Relaxed structures from a DFT study of Rh(acac)(cod) adsorbed on Rh(211) precovered with 11.2 B per nm²

They can include metastable forms and reference structures, such as a clean host or a free molecule. Learned potentials proposed many of the starting structures, and made any amorphous part.

A slab (B20C13H19O2Rh121), relaxed in rev-vdW-DF2 with the first 60 atoms held:
175
Lattice="13.4753 0 0 -2.6951 13.2031 0 0 0 27.5" pbc="T T F"
Rh 6.738 0 6
Rh -0.27 1.32 6
Rh 6.199 2.641 6
Rh -0.808 3.961 6
Rh 5.66 5.281 6
Rh -1.347 6.601 6
Rh 5.121 7.922 6
Rh -1.887 9.242 6
Rh 4.582 10.562 6
Rh -2.426 11.883 6
Rh 2.156 0.44 6.778
Rh 8.624 1.76 6.778
Rh 1.617 3.081 6.778
Rh 8.085 4.401 6.778
Rh 1.078 5.721 6.778
Rh 7.546 7.042 6.778
Rh 0.539 8.362 6.778
Rh 7.007 9.682 6.778
Rh 0 11.002 6.778
Rh 6.468 12.323 6.778
Rh 11.05 0.88 7.556
Rh 4.043 2.2 7.556
Rh 10.511 3.521 7.556
Rh 3.504 4.841 7.556
Rh 9.972 6.161 7.556
Rh 2.965 7.482 7.556
Rh 9.433 8.802 7.556
Rh 2.426 10.122 7.556
Rh 8.894 11.443 7.556
Rh 1.887 12.763 7.556
Rh 0 0 8.334
Rh 6.468 1.32 8.334
Rh -0.539 2.641 8.334
Rh 5.929 3.961 8.334
Rh -1.078 5.281 8.334
Rh 5.39 6.601 8.334
Rh -1.617 7.922 8.334
Rh 4.851 9.242 8.334
Rh -2.156 10.562 8.334
Rh 4.312 11.883 8.334
Rh 8.894 0.44 9.112
Rh 1.887 1.76 9.112
Rh 8.355 3.081 9.112
Rh 1.347 4.401 9.112
Rh 7.816 5.721 9.112
Rh 0.808 7.042 9.112
Rh 7.277 8.362 9.112
Rh 0.27 9.682 9.112
Rh 6.738 11.002 9.112
Rh -0.269 12.323 9.112
Rh 4.312 0.88 9.89
Rh 10.78 2.2 9.89
Rh 3.773 3.521 9.89
Rh 10.241 4.841 9.89
Rh 3.234 6.161 9.89
Rh 9.702 7.482 9.89
Rh 2.695 8.802 9.89
Rh 9.163 10.122 9.89
Rh 2.156 11.443 9.89
Rh 8.624 12.763 9.89
Rh 13.187 1.308 10.633
Rh 6.162 2.636 10.624
Rh 5.633 5.29 10.612
Rh 5.099 7.916 10.631
Rh 4.585 10.55 10.608
Rh 11.039 11.88 10.647
Rh 4.002 13.186 10.649
Rh 12.63 3.959 10.66
Rh 12.106 6.606 10.661
Rh 11.567 9.239 10.661
Rh 2.147 0.446 11.428
Rh 8.532 1.74 11.378
Rh 1.581 3.066 11.43
Rh 8.026 4.393 11.39
Rh 1.036 5.7 11.44
Rh 7.498 7.039 11.406
Rh 0.491 8.354 11.437
Rh 6.974 9.667 11.417
Rh -0.051 11.004 11.406
Rh 6.419 12.299 11.392
Rh 4.06 2.185 12.229
Rh 3.577 4.796 12.209
Rh 3.017 7.545 12.248
Rh 9.36 8.78 12.229
Rh 2.47 10.162 12.236
Rh 8.813 11.419 12.249
Rh 10.945 0.858 12.264
Rh 10.365 3.51 12.334
Rh 9.858 6.125 12.252
Rh 1.875 12.803 12.27
Rh 6.543 1.329 13.039
Rh 6.052 3.914 12.967
Rh 4.453 11.909 13.034
Rh 0.084 0.006 13.072
Rh 12.905 2.659 13.068
Rh -1.044 5.26 13.111
Rh 5.504 6.578 13.073
Rh 5.005 9.273 13.063
Rh -2.037 10.582 13.136
B 2.155 5.968 13.21
Rh -1.5 7.941 13.158
B 9.168 1.829 13.318
B 1.282 8.779 13.328
B 0.856 10.922 13.292
B 8.634 4.503 13.401
B 7.75 7.101 13.437
B 6.942 12.319 13.387
B 7.271 9.666 13.462
Rh 1.924 1.806 13.708
Rh 1.327 4.267 13.917
B 3.862 1.057 14.004
B 11.017 6.358 14.028
B 12.198 1.068 14.111
B 10.525 9.014 14.072
B 10.006 11.638 14.083
Rh -0.219 12.482 14.117
Rh 0.754 7.001 14.319
B 5.244 5.049 14.548
B 11.937 3.808 14.551
B 4.672 7.823 14.569
Rh 0.024 9.674 14.628
B 4.211 10.519 14.623
B 3.861 13.057 14.633
Rh 8.536 0.374 14.71
Rh 7.967 2.972 14.73
Rh 9.374 7.409 14.691
Rh 2.885 8.912 14.746
Rh 8.876 10.037 14.743
Rh 10.627 2.178 14.784
Rh 3.839 3.479 14.755
Rh 7.328 5.518 14.775
Rh 6.256 10.918 14.825
Rh 2.335 11.575 14.776
Rh 8.419 12.691 14.814
B 5.909 3.232 14.931
Rh 3.439 6.17 14.9
Rh 6.723 8.217 14.879
Rh 10.117 4.798 15.014
Rh 5.33 1.185 15.491
B 1.088 13.09 15.466
O 1.215 3.622 15.871
Rh -0.731 4.958 16.093
O 0.861 6.509 16.364
H 11.278 7.13 16.448
C 2.443 3.776 16.453
C 2.15 6.381 16.744
C 2.882 5.139 16.784
H 10.318 2.467 17.048
C 10.023 5.492 17.009
H 9.167 6.196 17.044
H 2.492 1.71 17.081
H 12.697 2.503 17.086
C 11.327 6.207 17.055
H 2.368 8.491 17.17
H 3.768 5.165 17.426
C 2.752 2.698 17.482
C 12.19 3.383 17.503
C 2.611 7.515 17.635
H 3.816 2.701 17.758
C 10.739 3.14 17.834
H 3.689 7.476 17.832
H 8.761 3.982 17.863
C 9.795 4.346 17.979
C -0.455 4.326 18.142
H 0.61 4.099 18.194
H -0.72 7.281 18.219
H 2.16 2.863 18.401
C 11.945 6.562 18.412
H 2.062 7.466 18.594
H 10.7 2.54 18.766
H 9.857 4.754 19.006
H 11.189 7.09 19.025
C -0.952 5.346 19.144
H 11.776 4.883 19.808
H -0.118 5.66 19.79

A slab (B20C13H19O2Rh121), relaxed in rev-vdW-DF2 with the first 60 atoms held:
175
Lattice="13.4753 0 0 -2.6951 13.2031 0 0 0 27.5" pbc="T T F"
Rh 6.738 0 6
Rh -0.27 1.32 6
Rh 6.199 2.641 6
Rh -0.808 3.961 6
Rh 5.66 5.281 6
Rh -1.347 6.601 6
Rh 5.121 7.922 6
Rh -1.887 9.242 6
Rh 4.582 10.562 6
Rh -2.426 11.883 6
Rh 2.156 0.44 6.778
Rh 8.624 1.76 6.778
Rh 1.617 3.081 6.778
Rh 8.085 4.401 6.778
Rh 1.078 5.721 6.778
Rh 7.546 7.042 6.778
Rh 0.539 8.362 6.778
Rh 7.007 9.682 6.778
Rh 0 11.002 6.778
Rh 6.468 12.323 6.778
Rh 11.05 0.88 7.556
Rh 4.043 2.2 7.556
Rh 10.511 3.521 7.556
Rh 3.504 4.841 7.556
Rh 9.972 6.161 7.556
Rh 2.965 7.482 7.556
Rh 9.433 8.802 7.556
Rh 2.426 10.122 7.556
Rh 8.894 11.443 7.556
Rh 1.887 12.763 7.556
Rh 0 0 8.334
Rh 6.468 1.32 8.334
Rh -0.539 2.641 8.334
Rh 5.929 3.961 8.334
Rh -1.078 5.281 8.334
Rh 5.39 6.601 8.334
Rh -1.617 7.922 8.334
Rh 4.851 9.242 8.334
Rh -2.156 10.562 8.334
Rh 4.312 11.883 8.334
Rh 8.894 0.44 9.112
Rh 1.887 1.76 9.112
Rh 8.355 3.081 9.112
Rh 1.347 4.401 9.112
Rh 7.816 5.721 9.112
Rh 0.808 7.042 9.112
Rh 7.277 8.362 9.112
Rh 0.27 9.682 9.112
Rh 6.738 11.002 9.112
Rh -0.269 12.323 9.112
Rh 4.312 0.88 9.89
Rh 10.78 2.2 9.89
Rh 3.773 3.521 9.89
Rh 10.241 4.841 9.89
Rh 3.234 6.161 9.89
Rh 9.702 7.482 9.89
Rh 2.695 8.802 9.89
Rh 9.163 10.122 9.89
Rh 2.156 11.443 9.89
Rh 8.624 12.763 9.89
Rh 13.186 1.311 10.643
Rh 6.16 2.639 10.623
Rh 12.651 3.951 10.632
Rh 5.632 5.288 10.623
Rh 12.107 6.601 10.642
Rh 5.111 7.914 10.618
Rh 11.573 9.239 10.644
Rh 4.56 10.546 10.616
Rh 11.038 11.886 10.65
Rh 4.033 13.195 10.615
Rh 2.147 0.444 11.444
Rh 8.554 1.748 11.387
Rh 1.595 3.063 11.432
Rh 8.02 4.391 11.429
Rh 1.03 5.701 11.397
Rh 7.486 7.022 11.443
Rh 6.954 9.658 11.421
Rh -0.053 11.022 11.439
Rh 6.425 12.297 11.369
Rh 0.494 8.366 11.459
Rh 4.041 2.177 12.21
Rh 3.575 4.765 12.209
Rh 9.866 6.133 12.219
Rh 3.058 7.504 12.227
Rh 9.321 8.768 12.215
Rh 8.802 11.412 12.248
Rh 1.924 12.86 12.229
Rh 10.938 0.85 12.263
Rh 10.399 3.502 12.25
Rh 2.474 10.178 12.255
Rh 6.566 1.355 12.991
Rh 6.02 3.914 13.033
Rh 4.48 11.922 13.002
Rh -0.529 2.655 13.052
Rh -1.035 5.299 13.072
Rh 5.495 6.567 13.111
Rh -1.588 7.918 13.081
Rh 4.974 9.259 13.077
Rh -2.113 10.552 13.079
Rh -2.611 13.19 13.099
B 2.139 5.912 13.186
B 0.982 11.346 13.236
B 1.62 8.565 13.281
B 9.141 1.914 13.354
B 6.982 12.298 13.358
B 8.293 4.424 13.472
B 7.639 7.019 13.503
B 7.248 9.612 13.466
Rh 1.893 1.788 13.732
Rh 1.314 4.282 13.972
B 10.979 6.367 14.048
B 10.435 8.956 14.028
B 12.177 1.089 14.089
B 11.598 3.799 14.109
B 9.984 11.605 14.081
Rh 0.704 6.993 14.176
Rh 0.129 9.733 14.232
Rh -0.254 12.516 14.421
Rh 3.846 3.446 14.622
B 4.599 7.829 14.593
B 4.214 10.531 14.565
B 3.867 13.177 14.553
Rh 8.559 0.371 14.662
Rh 9.881 4.758 14.744
B 5.157 5.106 14.703
Rh 9.285 7.355 14.71
B 3.488 1.245 14.793
Rh 10.601 2.175 14.822
Rh 3.388 6.181 14.827
Rh 8.848 10.007 14.751
Rh 6.266 10.918 14.797
Rh 2.427 11.726 14.785
Rh 8.434 12.69 14.814
Rh 7.876 2.895 14.883
Rh 6.668 8.215 14.924
Rh 2.879 8.976 14.932
Rh 7.197 5.483 14.977
B 5.895 3.49 15.142
Rh 5.39 1.356 15.467
B 1.21 13.058 15.883
H -1.694 10.133 16.226
C -0.647 10.454 16.24
H 0.335 7.19 16.39
C 0.272 9.363 16.418
C -0.544 11.902 16.416
H -1.331 7.881 16.452
H 10.81 12.264 16.607
C -0.298 8.016 16.796
O 1.574 9.484 16.752
H 1.052 0.474 16.981
H 5.258 12.858 17.028
O 0.685 12.432 17.061
C -1.721 12.585 17.073
H 4.291 9.439 17.206
H 5.835 0.51 17.615
H 6.142 10.812 17.563
Rh 2.323 11.155 17.712
H -0.261 7.912 17.896
C 4.162 10.143 18.039
H -1.743 12.317 18.145
C 4.973 12.566 18.059
C 3.504 12.859 18.222
C 5.334 11.081 18.27
H 8.264 0.016 18.724
H 2.701 8.809 18.838
C 3.214 9.762 19.017
H 5.744 10.913 19.28
C 2.726 12.481 19.332
H 1.788 13.024 19.5
C 3.142 10.257 20.442
C 3.328 11.778 20.539
H 4.396 12.033 20.614
H 2.153 9.984 20.842
H 3.884 9.725 21.067
H 2.854 12.154 21.457

A slab (B20C13H19O2Rh121), relaxed in rev-vdW-DF2 with the first 60 atoms held:
175
Lattice="13.4753 0 0 -2.6951 13.2031 0 0 0 27.5" pbc="T T F"
Rh 6.738 0 6
Rh -0.27 1.32 6
Rh 6.199 2.641 6
Rh -0.808 3.961 6
Rh 5.66 5.281 6
Rh -1.347 6.601 6
Rh 5.121 7.922 6
Rh -1.887 9.242 6
Rh 4.582 10.562 6
Rh -2.426 11.883 6
Rh 2.156 0.44 6.778
Rh 8.624 1.76 6.778
Rh 1.617 3.081 6.778
Rh 8.085 4.401 6.778
Rh 1.078 5.721 6.778
Rh 7.546 7.042 6.778
Rh 0.539 8.362 6.778
Rh 7.007 9.682 6.778
Rh 0 11.002 6.778
Rh 6.468 12.323 6.778
Rh 11.05 0.88 7.556
Rh 4.043 2.2 7.556
Rh 10.511 3.521 7.556
Rh 3.504 4.841 7.556
Rh 9.972 6.161 7.556
Rh 2.965 7.482 7.556
Rh 9.433 8.802 7.556
Rh 2.426 10.122 7.556
Rh 8.894 11.443 7.556
Rh 1.887 12.763 7.556
Rh 0 0 8.334
Rh 6.468 1.32 8.334
Rh -0.539 2.641 8.334
Rh 5.929 3.961 8.334
Rh -1.078 5.281 8.334
Rh 5.39 6.601 8.334
Rh -1.617 7.922 8.334
Rh 4.851 9.242 8.334
Rh -2.156 10.562 8.334
Rh 4.312 11.883 8.334
Rh 8.894 0.44 9.112
Rh 1.887 1.76 9.112
Rh 8.355 3.081 9.112
Rh 1.347 4.401 9.112
Rh 7.816 5.721 9.112
Rh 0.808 7.042 9.112
Rh 7.277 8.362 9.112
Rh 0.27 9.682 9.112
Rh 6.738 11.002 9.112
Rh -0.269 12.323 9.112
Rh 4.312 0.88 9.89
Rh 10.78 2.2 9.89
Rh 3.773 3.521 9.89
Rh 10.241 4.841 9.89
Rh 3.234 6.161 9.89
Rh 9.702 7.482 9.89
Rh 2.695 8.802 9.89
Rh 9.163 10.122 9.89
Rh 2.156 11.443 9.89
Rh 8.624 12.763 9.89
Rh 13.188 1.321 10.639
Rh 6.16 2.634 10.634
Rh 12.651 3.965 10.643
Rh 5.624 5.278 10.628
Rh 12.102 6.592 10.645
Rh 5.122 7.914 10.615
Rh 11.568 9.24 10.646
Rh 4.565 10.55 10.615
Rh 11.033 11.887 10.641
Rh 4.017 13.194 10.635
Rh 2.139 0.441 11.433
Rh 8.555 1.75 11.402
Rh 1.588 3.075 11.423
Rh 8.027 4.392 11.43
Rh 1.038 5.713 11.422
Rh 7.492 7.019 11.435
Rh 0.476 8.345 11.408
Rh 6.965 9.665 11.406
Rh -0.057 11.001 11.437
Rh 6.417 12.304 11.383
Rh 10.939 0.859 12.25
Rh 4.052 2.181 12.228
Rh 10.405 3.508 12.239
Rh 3.537 4.787 12.23
Rh 9.879 6.137 12.227
Rh 3.04 7.487 12.222
Rh 9.32 8.771 12.22
Rh 2.497 10.109 12.244
Rh 8.792 11.423 12.243
Rh 1.933 12.85 12.271
Rh 6.583 1.345 13.046
Rh 6.039 3.912 13.031
Rh 4.996 9.232 13.049
Rh 4.461 11.916 13.03
Rh 0.065 0.013 13.073
Rh -0.524 2.676 13.058
Rh -0.997 5.335 13.122
Rh 5.513 6.559 13.092
Rh -1.579 7.93 13.079
Rh -2.14 10.572 13.076
B 1.47 8.427 13.236
B 1.066 11.241 13.206
B 2.037 6.013 13.264
B 9.023 1.832 13.394
B 7.289 9.634 13.447
B 6.899 12.342 13.389
B 8.293 4.411 13.48
B 7.691 6.994 13.49
Rh 1.9 1.849 13.723
Rh 1.315 4.32 14.018
B 10.453 8.972 14.043
B 3.809 1.061 14.064
B 12.151 1.107 14.07
B 11.579 3.801 14.079
B 11 6.378 14.065
B 9.964 11.645 14.07
Rh -0.225 12.508 14.124
Rh 0.106 9.707 14.155
Rh 0.609 7.075 14.491
B 4.218 10.479 14.515
Rh 3.862 3.438 14.637
B 4.684 7.79 14.598
B 3.82 13.099 14.619
Rh 9.883 4.763 14.742
B 5.169 5.068 14.665
Rh 9.319 7.373 14.722
Rh 8.504 0.344 14.771
Rh 10.548 2.174 14.778
Rh 3.408 6.143 14.813
Rh 8.864 10.031 14.752
Rh 6.255 10.894 14.793
Rh 8.397 12.713 14.795
Rh 7.866 2.907 14.93
Rh 6.717 8.214 14.895
Rh 2.901 8.827 14.86
Rh 2.395 11.582 14.868
Rh 7.203 5.496 14.963
B 5.876 3.414 15.124
Rh 5.29 1.252 15.479
B 0.997 13.178 15.62
H 0.864 0.136 15.838
O -0.314 9.313 16.168
H 11.068 11.098 16.413
C 0.402 8.216 16.459
H -1.361 6.991 16.722
C 1.828 8.348 16.762
Rh 0.136 11.588 16.781
C -1.556 13.005 16.847
C 2.601 9.554 16.926
O 2.131 10.822 16.856
H 2.017 1.69 17.227
H 0.164 6.18 17.214
C -0.376 7.137 17.19
H 2.272 7.461 17.221
C -1.963 11.712 17.208
H 4.593 10.245 17.38
H 4.351 8.498 17.671
C 3.879 9.487 17.736
C 1.46 0.926 17.798
H 0.519 1.412 18.12
H -0.541 7.466 18.234
H 10.312 10.607 18.594
C 11.16 11.307 18.631
H 1.606 12.765 18.647
C 0.538 12.526 18.676
H 3.645 9.711 18.792
C 0.206 11.166 18.891
C 2.303 0.48 19.007
H 1.043 10.476 19.043
H -1.156 9.563 19.168
H 10.808 12.194 19.18
H 2.905 1.33 19.36
C -1.133 10.647 19.36
H 1.652 0.191 19.847
H -1.232 10.767 20.456

A slab (B20C13H19O2Rh121), relaxed in rev-vdW-DF2 with the first 60 atoms held:
175
Lattice="13.4753 0 0 -2.6951 13.2031 0 0 0 27.5" pbc="T T F"
Rh 6.738 0 6
Rh -0.27 1.32 6
Rh 6.199 2.641 6
Rh -0.808 3.961 6
Rh 5.66 5.281 6
Rh -1.347 6.601 6
Rh 5.121 7.922 6
Rh -1.887 9.242 6
Rh 4.582 10.562 6
Rh -2.426 11.883 6
Rh 2.156 0.44 6.778
Rh 8.624 1.76 6.778
Rh 1.617 3.081 6.778
Rh 8.085 4.401 6.778
Rh 1.078 5.721 6.778
Rh 7.546 7.042 6.778
Rh 0.539 8.362 6.778
Rh 7.007 9.682 6.778
Rh 0 11.002 6.778
Rh 6.468 12.323 6.778
Rh 11.05 0.88 7.556
Rh 4.043 2.2 7.556
Rh 10.511 3.521 7.556
Rh 3.504 4.841 7.556
Rh 9.972 6.161 7.556
Rh 2.965 7.482 7.556
Rh 9.433 8.802 7.556
Rh 2.426 10.122 7.556
Rh 8.894 11.443 7.556
Rh 1.887 12.763 7.556
Rh 0 0 8.334
Rh 6.468 1.32 8.334
Rh -0.539 2.641 8.334
Rh 5.929 3.961 8.334
Rh -1.078 5.281 8.334
Rh 5.39 6.601 8.334
Rh -1.617 7.922 8.334
Rh 4.851 9.242 8.334
Rh -2.156 10.562 8.334
Rh 4.312 11.883 8.334
Rh 8.894 0.44 9.112
Rh 1.887 1.76 9.112
Rh 8.355 3.081 9.112
Rh 1.347 4.401 9.112
Rh 7.816 5.721 9.112
Rh 0.808 7.042 9.112
Rh 7.277 8.362 9.112
Rh 0.27 9.682 9.112
Rh 6.738 11.002 9.112
Rh -0.269 12.323 9.112
Rh 4.312 0.88 9.89
Rh 10.78 2.2 9.89
Rh 3.773 3.521 9.89
Rh 10.241 4.841 9.89
Rh 3.234 6.161 9.89
Rh 9.702 7.482 9.89
Rh 2.695 8.802 9.89
Rh 9.163 10.122 9.89
Rh 2.156 11.443 9.89
Rh 8.624 12.763 9.89
Rh 13.176 1.303 10.642
Rh 6.163 2.641 10.614
Rh 12.645 3.959 10.637
Rh 5.64 5.288 10.619
Rh 12.107 6.607 10.65
Rh 5.101 7.908 10.634
Rh 4.59 10.539 10.603
Rh 4.012 13.189 10.639
Rh 11.569 9.241 10.658
Rh 11.044 11.889 10.65
Rh 2.128 0.443 11.433
Rh 8.531 1.756 11.401
Rh 8.029 4.397 11.419
Rh 1.018 5.702 11.429
Rh 0.497 8.364 11.412
Rh 6.975 9.659 11.433
Rh -0.054 11.007 11.409
Rh 6.413 12.284 11.392
Rh 1.582 3.079 11.454
Rh 7.496 7.029 11.451
Rh 4.05 2.174 12.193
Rh 3.579 4.768 12.204
Rh 9.886 6.146 12.222
Rh 3 7.53 12.25
Rh 9.358 8.771 12.218
Rh 2.474 10.166 12.229
Rh 8.849 11.405 12.25
Rh 10.926 0.866 12.304
Rh 10.425 3.533 12.268
Rh 1.862 12.799 12.261
Rh 6.498 1.3 12.992
Rh -0.535 2.669 13.033
Rh 6.053 3.894 13.011
Rh 4.409 11.887 13.016
Rh 0.079 0.012 13.105
Rh -1.053 5.282 13.109
Rh 5.473 6.544 13.105
Rh -1.494 7.968 13.123
Rh 4.986 9.251 13.07
Rh -2.039 10.573 13.142
B 2.13 5.904 13.184
B 9.29 2.11 13.314
B 1.327 8.765 13.298
B 0.879 10.981 13.289
B 7.131 12.134 13.332
B 8.423 4.358 13.453
B 7.651 7.022 13.5
B 7.216 9.597 13.49
Rh 1.92 1.825 13.726
B 3.876 1.046 13.986
B 11.017 6.454 14.039
B 10.48 8.961 14.046
B 12.144 1.115 14.079
Rh 1.306 4.284 14.083
B 10.06 11.613 14.14
Rh -0.212 12.509 14.154
Rh 8.672 0.383 14.35
Rh 0.719 7.035 14.266
B 11.98 3.781 14.478
B 4.565 7.76 14.54
Rh 3.914 3.394 14.609
B 5.175 5.064 14.632
Rh 0.064 9.69 14.589
B 4.192 10.512 14.607
Rh 10.049 4.798 14.716
Rh 9.296 7.368 14.709
Rh 8.854 10.003 14.722
B 3.99 13.114 14.655
Rh 7.907 2.861 14.833
Rh 2.865 8.921 14.776
Rh 6.25 10.921 14.802
Rh 2.361 11.634 14.787
Rh 8.498 12.675 14.839
Rh 7.256 5.459 14.908
Rh 3.302 6.074 14.893
Rh 6.645 8.181 14.923
Rh 10.672 2.213 15.02
B 5.929 3.427 15.095
Rh 5.364 1.224 15.444
B 1.115 13.145 15.494
O 1.131 4.444 16.142
C 0.957 6.844 16.415
Rh 12.241 3.892 16.519
C 1.743 5.59 16.497
H 0.401 1.758 16.619
H 12.247 0.075 16.671
C -0.437 6.944 16.85
H 1.529 7.713 16.776
H 11.517 8.463 16.764
H -0.282 9.13 16.887
H 8.954 2.129 17.014
C 10.061 2.202 17.088
O 12.249 5.986 17.066
C -0.962 8.316 17.207
C 13.026 1.965 17.283
H 9.768 4.316 17.255
H 10.083 0.094 17.52
C 12.139 0.763 17.543
H 3.335 4.545 17.534
C 10.499 3.539 17.551
C 2.725 5.451 17.65
H 3.384 6.328 17.741
C 10.639 1.001 17.808
C -0.261 2.983 18.244
H 0.723 3.452 18.312
H -1.077 8.375 18.303
H 12.573 0.196 18.39
H 2.151 5.371 18.594
H 10.459 1.136 18.893
C 10.925 3.777 19.01
H 11.005 4.867 19.138
C 12.274 3.136 19.421
H 10.113 3.441 19.683
H 12.108 2.146 19.881
H -0.731 3.759 20.195

A slab (B20Rh120), relaxed in rev-vdW-DF2 with the first 60 atoms held:
140
Lattice="13.4753 0 0 -2.6951 13.2031 0 0 0 27.5" pbc="T T F"
Rh 6.738 0 6
Rh -0.27 1.32 6
Rh 6.199 2.641 6
Rh -0.808 3.961 6
Rh 5.66 5.281 6
Rh -1.347 6.601 6
Rh 5.121 7.922 6
Rh -1.887 9.242 6
Rh 4.582 10.562 6
Rh -2.426 11.883 6
Rh 2.156 0.44 6.778
Rh 8.624 1.76 6.778
Rh 1.617 3.081 6.778
Rh 8.085 4.401 6.778
Rh 1.078 5.721 6.778
Rh 7.546 7.042 6.778
Rh 0.539 8.362 6.778
Rh 7.007 9.682 6.778
Rh 0 11.002 6.778
Rh 6.468 12.323 6.778
Rh 11.05 0.88 7.556
Rh 4.043 2.2 7.556
Rh 10.511 3.521 7.556
Rh 3.504 4.841 7.556
Rh 9.972 6.161 7.556
Rh 2.965 7.482 7.556
Rh 9.433 8.802 7.556
Rh 2.426 10.122 7.556
Rh 8.894 11.443 7.556
Rh 1.887 12.763 7.556
Rh 0 0 8.334
Rh 6.468 1.32 8.334
Rh -0.539 2.641 8.334
Rh 5.929 3.961 8.334
Rh -1.078 5.281 8.334
Rh 5.39 6.601 8.334
Rh -1.617 7.922 8.334
Rh 4.851 9.242 8.334
Rh -2.156 10.562 8.334
Rh 4.312 11.883 8.334
Rh 8.894 0.44 9.112
Rh 1.887 1.76 9.112
Rh 8.355 3.081 9.112
Rh 1.347 4.401 9.112
Rh 7.816 5.721 9.112
Rh 0.808 7.042 9.112
Rh 7.277 8.362 9.112
Rh 0.27 9.682 9.112
Rh 6.738 11.002 9.112
Rh -0.269 12.323 9.112
Rh 4.312 0.88 9.89
Rh 10.78 2.2 9.89
Rh 3.773 3.521 9.89
Rh 10.241 4.841 9.89
Rh 3.234 6.161 9.89
Rh 9.702 7.482 9.89
Rh 2.695 8.802 9.89
Rh 9.163 10.122 9.89
Rh 2.156 11.443 9.89
Rh 8.624 12.763 9.89
Rh 13.189 1.311 10.638
Rh 6.166 2.633 10.631
Rh 12.648 3.959 10.636
Rh 5.633 5.283 10.623
Rh 5.103 7.912 10.634
Rh 4.584 10.552 10.612
Rh 12.106 6.605 10.654
Rh 11.563 9.242 10.664
Rh 11.038 11.88 10.653
Rh 4.003 13.185 10.654
Rh 2.134 0.436 11.431
Rh 8.549 1.742 11.407
Rh 1.589 3.069 11.425
Rh 8.029 4.393 11.426
Rh 1.027 5.708 11.396
Rh 7.496 7.027 11.44
Rh 0.476 8.362 11.404
Rh 6.97 9.664 11.426
Rh -0.055 11.004 11.412
Rh 6.419 12.298 11.405
Rh 10.942 0.854 12.236
Rh 4.055 2.174 12.204
Rh 10.402 3.5 12.225
Rh 3.566 4.782 12.205
Rh 9.885 6.142 12.219
Rh 3.004 7.543 12.236
Rh 9.351 8.775 12.226
Rh 2.461 10.153 12.236
Rh 8.813 11.416 12.236
Rh 1.87 12.797 12.274
Rh 6.557 1.32 13.046
Rh -0.523 2.657 13.049
Rh 6.041 3.909 13.024
Rh 0.069 0.001 13.087
Rh -1.019 5.308 13.092
Rh 5.496 6.566 13.083
Rh 4.984 9.256 13.067
Rh -2.052 10.567 13.144
Rh 4.444 11.893 13.051
B 2.114 5.959 13.185
Rh -1.516 7.945 13.151
B 1.279 8.724 13.301
B 0.844 10.912 13.3
B 8.985 1.788 13.403
B 6.836 12.305 13.418
B 8.286 4.413 13.474
B 7.67 7.012 13.496
B 7.235 9.639 13.475
Rh 1.905 1.827 13.721
B 3.852 1.036 13.967
Rh 1.324 4.297 13.974
B 12.14 1.094 14.059
B 11.567 3.778 14.06
B 11.001 6.378 14.051
B 10.482 8.979 14.069
B 9.986 11.621 14.076
Rh -0.231 12.486 14.114
Rh 0.709 6.989 14.263
Rh 3.867 3.429 14.612
B 4.625 7.801 14.576
Rh 0.028 9.635 14.614
B 4.176 10.483 14.623
B 3.794 13.063 14.627
Rh 9.881 4.759 14.723
B 5.159 5.071 14.655
Rh 9.318 7.372 14.704
Rh 8.85 10.023 14.731
Rh 8.47 0.331 14.804
Rh 10.529 2.157 14.754
Rh 3.397 6.153 14.811
Rh 2.842 8.877 14.754
Rh 2.31 11.561 14.786
Rh 8.379 12.691 14.754
Rh 7.858 2.905 14.919
Rh 6.68 8.201 14.907
Rh 6.222 10.884 14.854
Rh 7.194 5.495 14.952
B 5.872 3.403 15.107
Rh 5.285 1.232 15.471
B 1.069 13.12 15.458
